DFT results

When trigonal AlNbHfC in P-3m1, no. 164 (ε_[0001] = +3%, uniaxial) is calculated with DFT (PBEsol), the volume per atom is 15.5 Å³ per atom. When C3Si in P-4m2 is calculated with DFT (PBE), the calculated lowest direct bandgap is 1.769 eV. When monoclinic ordered Si0.5Ge0.25Sn0.25 in Cm, no. 8 (ε_[100] = -1%, uniaxial) is calculated with DFT-LDA, the N(E) within ~0.4 eV of EF is 0.112 states/eV per atom. Experimentally, VO2 (monoclinic, P21/c) has a density of 4.65 g/cm³ (X-ray density). We ran DFT (PBEsol) on orthorhombic VO2 in Pnma, no. 62 and found that its density is 2.946 g cm⁻³, its ⟨dNN⟩ is 1.791 Å, its unit-cell parameter a is 5.873 Å, its b is 3.797 Å, its lattice parameter c is 8.386 Å and its shortest interatomic distance involving V is 1.755 Å. We ran PBE+D3(BJ) on beta-BiI (under biaxial strain of +4.5% in the (001) plane, other dimensions fixed) and found that its ⟨dNN⟩ is 3.117 Å, its smallest first-neighbour distance of bismuth is 3.078 Å and its longest Bi–X distance (X = first-shell neighbor) is 3.164 Å. When ScCu (CsCl type, Pm-3m) is measured, the band gap is 0 eV (a metal, no gap). When orthorhombic ScCu in Cmcm, no. 63 is calculated with DFT (PBEsol), the calculated VBM–CBM gap is 0.00 eV. We ran DFT (PBE) on monoclinic VHfO4 in Pc, no. 7 and found that its N(E) within ~0.4 eV of EF is 0.294 states/eV per atom, its spin polarization ratio near the Fermi energy is 99.25 % and its largest atomic spin magnetic moment is 1.137 Bohr magnetons. When V2WN3 in P-62c is calculated with DFT (PBE) (remark: doubtful), the N(E) within ~0.4 eV of EF is 0.373 states/eV per atom. As measured, FeNbO4 (phase not stated) has an optical gap of 2.05 eV (indirect, photoelectrolysis quantum efficiency). We ran DFT-LDA on FeNbO4 in Cmmm (spins alternating (010) planes) and found that its calculated VBM–CBM gap is 0.00 eV. When Mg2SnSiN4 in Pc is calculated with DFT (PBE), the volume per atom is 12.5 Å³ per atom. We ran DFT (PBEsol) on orthorhombic ordered SnSe0.5S0.5 in Pmc21, no. 26 and found that its density is 5.899 g cm⁻³, its ⟨dNN⟩ is 2.685 Å, its unit-cell parameter a is 4.041 Å, its b is 6.117 Å, its lattice parameter c is 7.937 Å and its average first-shell bond length around the Sn site is 3.065 Å. When tetragonal Pt6FeMn in P4/mmm, no. 123 (using the MnFeNi6 cell parameters) is calculated with DFT (PBE), the magnetic moment is 0.92 μ_B/atom. When Sr3HfTi2O9 in P4/mmm (+1.6% biaxial strain in the (110) plane, other dimensions held) is calculated with DFT (r2SCAN), the ⟨dNN⟩ is 2.151 Å, the smallest first-neighbour distance of titanium is 1.952 Å and the longest Ti–X distance (X = first-shell neighbor) is 2.013 Å. When alpha-MnSO4 (collinear AFM, moments changing sign from one (001) plane to the next) is calculated with DFT (PBEsol), the magnetic moment is 0.00 μ_B/atom. We ran DFT (PBE) on beta-Zr2N2S and found that its electron band mass is 0.42 m0. When orthorhombic Ta2O5 in Pmm2, no. 25 (ε_[100] = -0.5%, uniaxial) is calculated with DFT (PBEsol), the orientationally averaged effective hole mass (harmonic average) is 1.833 m0.